CN2OSe2 (P212121), at 1 GPa by PET-OMat-S+D3(BJ) (machine-learned potential) -> mean atomic volume 17 Å³/atom